ωB97M-V//r2SCAN+rVV10 predicts that the ligand transfer F* + SiHCl(CH3)2 → H* + SiFCl(CH3)2, which hands H to a top Al atom (originally bonded to 5 F) on α-AlF3(01-12) at its fivefold site (1.92 nm² cell) (remark: not checked against measurements; includes a rearrangement after desorption) has a reaction energy of the product desorption step of 0.07 eV. DFT-r2SCAN predicts that a Ga atom (neighbours O at 1.85, 1.85 and 1.90 Å; nearest metal Ga at 3.03 Å; 2.02 Å from the defect) with the most spin in its sphere at an O vacancy holding one H (charge 0; as H on metal; the missing O was bonded to 2 In, 1 Ga and 1 Zn; nearest metals Zn at 1.9 Å, Ga at 2.0 Å, In at 2.5 Å, In at 3.0 Å and In at 3.6 Å) in a-In–Ga–Zn–O with cation ratio In:Ga:Zn = 3:2:1 (remark: not checked against measurements; a learned potential made the glass; it may ionize in a larger cell; this method's Ga and In couplings were 30 to 70% too small in two measured radicals; the isotropic part lacks core polarization; this form is never the stable one in HSE06) has a ⁶⁹Ga isotropic hyperfine coupling constant of 2537 MHz, a principal value of A(⁶⁹Ga) with the smallest magnitude of 2474 MHz, a principal ⁶⁹Ga HFCC (middle in magnitude) of 2476 MHz and a largest-magnitude principal value of the ⁶⁹Ga hyperfine tensor of 2662 MHz. r2SCAN with HSE06 band edges gives Bi at the Al position in rhombohedral perovskite lanthanum aluminum oxide a ZPL (h⁺ capture at q = 0) of 2.88 eV, a Franck-Condon shift dFC for capture of a hole by a center of charge 0 of 0.94 eV, an average phonon energy for hole capture in charge state 0 of 82 meV, a lower bound on the HR factor for hole capture at charge 0 of 11.4, a classical energy barrier for hole capture by multiphonon emission at charge 0 of 1.01 eV and a PL band width W(300 K) for hole capture by the 0 state of 0.68 eV. DFT-r2SCAN gives an O atom (bonded to 3 Ga and 2 Zn at 1.90 to 2.48 Å) in a-In–Ga–Zn–O with cation ratio In:Ga:Zn = 1:4:1 (melt-quench model no. 4, without defects) (remark: such values missed their lab check; a learned potential made the glass) a ¹⁷O quadrupolar coupling constant C_Q of 3.06 MHz and an EFG asymmetry parameter η of 0.60. binary-encounter-Bethe (BEB) theory on G0W0 levels//ωB97X-D3(BJ) predicts that gaseous Zr(NEtMe)4 (name: tetrakis(ethylmethylamido)zirconium (TEMAZ)) (remark: not checked against measurements) has a total electron ionization (EI) cross-section maximum of 53.2 Å² and an electron kinetic energy at the ionisation cross-section peak (E_peak) of 72 eV. DFT-r2SCAN predicts that C on O's site next to W on Hf's site in HfZrO4 (space group Pc) (polar orthorhombic phase, Hf and Zr in alternate (001) planes, charge -2, at a 4-fold site of O, C1 symmetry) has a d(C–W) at the defect of 1.869 Å and a total spin moment m_spin of 0 μ_B. DFT-r2SCAN gives an In atom (with a share of the trapped electrons; neighbours O at 2.06, 2.08, 2.20 and 2.24 Å; nearest metal In at 3.01 Å; 1.96 Å from the defect) at an O vacancy (charge 0; the missing O was bonded to 3 In and 1 Ga; nearest metals In at 1.7 Å, In at 2.0 Å, Ga at 2.4 Å, In at 2.7 Å and In at 3.6 Å) in amorphous In-Ga oxide (In:Ga = 3:1) (remark: a learned potential made the glass) an additional s electron count in the atom's sphere compared with its defect-free value of 0.05. r2SCAN+rVV10 gives initially bare Si(100), with buckled dimers (p(2×2)), after adsorbing 10.2 I per nm² (1.18 nm² cell) (remark: a rebuilt layer, which a real surface needn't reach) an avg. Bader partial charge prior to modification, surface Si binding 1 added I of -0.35 e, a post-modification mean Bader charge of surface Si bound to 1 added I of 0.39 e, a starting mean length of the surviving Si–Si back bonds at surface Si to which 1 added I will be bonded of 2.334 Å and an average length of the unbroken Si–Si back bonds after surface modification, for surface Si atoms with 1 added I attached of 2.370 Å. DFT-HSE06 predicts that Pt at the Y position in YAl₃N₄ (space group No. 8) (ordered phase of the alloy) has a nearest-neighbour Pt–N distance, charge state -1 of 1.96 Å, a Pt displacement from the ideal lattice site, charge state -1 of 0.61 Å, a nearest-neighbour Pt–N distance, charge state -2 of 2.03 Å, a Pt displacement from the ideal lattice site, charge state -2 of 0.62 Å, a nearest-neighbour Pt–N distance, charge state -3 of 2.05 Å and a Pt displacement from the ideal lattice site, charge state -3 of 0.72 Å. HISS gives B on Si's site next to Ge on Si's site in α-quartz SiO2 (space group P3221) (net spin 1 μB at charge -2 and 0 μB at charge -3, in a metastable form at charge -3) (remark: one charge is never the lowest (negative U); the pair isn't bound at some charges; an unsure charge correction; such values missed their lab check) an E_opt (vertical), electron photoionization to the conduction band from charge -3 of 3.22 eV and a vertical emission energy for radiative capture of a hole by the defect in charge state -3 of 5.75 eV. r2SCAN on HSE06 geometries predicts that Be at the Al position in α-aluminium oxide (space group No. 167) (charge +1, spin 1, about C1 symmetry, nucleus: Be with 3 O at 1.58 to 1.60 Å, part of the defect, 2.8 Å from the atom with the most spin) has an isotropic ⁹Be HFCC a_iso of 0.21 MHz, a dipolar hyperfine coupling constant T of ⁹Be (A∥ = a_iso + 2T) of -0.22 MHz, a quadrupole interaction constant eQV_zz/h for ⁹Be of 2.05 MHz and a Voronoi spin population of the atom of -0.003 electrons. RPBE predicts that Ag diffusion along the coincidence interface of Cu(111) with C-terminated 3C-SiC(-1-1-1) (commensurate 13:9 interface supercell, rotated 13.9°, SiC strained -1.4%/-1.4%) (remark: the same calculation in r2SCAN missed its lab check; an idealized interface) has an energy of Ag in the substitutional position above its ground-state configuration there of 0.00 eV and a ΔE(Ag_Cu–V_Cu) vs. the lowest-energy Ag configuration there of 0.33 eV.